{"compound": "Zr6RhAl2", "space_group": "P-62m", "method": "vdW-DF3-opt2", "electronic density of states near the Fermi level (within about 0.4 eV) [states/eV per atom]": 1.045}
{"compound": "Ga5InAs4Sb2", "space_group": "P3m1, no. 156", "system": "neutral gallium vacancy (VGa) (site 2 of 5), relative to the pure elements, supercell of 36 atoms", "method": "hybrid DFT (HSE06)", "remark": "doubtful: it includes the strain energy of another functional's geometry", "ΔEf [eV]": 2.59}
{"compound": "NiPdGe(10-10) slab", "space_group": "P-62m, no. 189", "system": "slab thickness = 5.4 Å", "method": "hybrid DFT (HSE06)", "remark": "doubtful: it includes the strain energy of another functional's geometry", "specific surface energy [J m-2]": 1.62}
{"compound": "Pt2Mg5Ba(010) slab", "space_group": "Immm, no. 71", "system": "slab thickness = 12.2 Å", "method": "hybrid DFT (HSE06)", "calculated bandgap energy [eV]": 0.00}
{"compound": "Mg5In6Ga", "space_group": "Immm", "system": "(001) surface, 20.2 Å film", "method": "N12", "remark": "doubtful", "electronic density of states near the Fermi level (within about 0.2 eV) [states/eV per atom]": 0.394}
{"compound": "MoCrPt14", "space_group": "P4/mmm", "system": "neutral Pt vacancy (site 3 of 5), 32-atom cell, from the pure elements", "method": "BEEF-vdW", "remark": "doubtful: it includes the strain energy of another functional's geometry", "ΔEf [eV]": 1.34}
{"compound": "Ni2FeMn(11-20) slab", "space_group": "R3m, no. 160", "system": "slab thickness = 6.1 Å", "method": "DFT (r2SCAN)", "net magnetic moment μ [μ_B/atom]": 2.07}
{"compound": "GaSrBa2(110) slab", "space_group": "P4/mmm, no. 123", "system": "slab thickness = 11.6 Å", "method": "hybrid DFT (HSE06)", "calculated bandgap energy [eV]": 0.00}
{"compound": "Sn2GePb", "space_group": "C2/m, no. 12", "method": "DFT (r2SCAN)", "electronic density of states near the Fermi level (within about 0.4 eV) [states/eV per atom]": 0.150}
{"compound": "Ir7Rh3", "space_group": "C2/m", "system": "(110) surface, 11.0 Å film", "method": "optB86b-vdW", "electronic density of states near the Fermi level (within about 0.2 eV) [states/eV per atom]": 1.237}
{"compound": "Zn2SrF6(010) slab", "space_group": "C2/m, no. 12", "system": "slab thickness = 8.0 Å", "method": "hybrid DFT (HSE06)", "electron affinity χ [eV]": 2.21}
{"compound": "RuB2", "space_group": "Pmmn, no. 59", "system": "silicon incorporated on the ruthenium sublattice (SiRu), Si doping level: 25%", "method": "DFT (r2SCAN)", "lattice parameter a [Å]": 2.871, "cell parameter along the b axis [Å]": 4.638, "unit-cell parameter c [Å]": 3.977, "mean dopant–neighbour distance over the 8 closest atoms [Å]": 2.169, "relative change in mean atomic volume [%]": -1.519}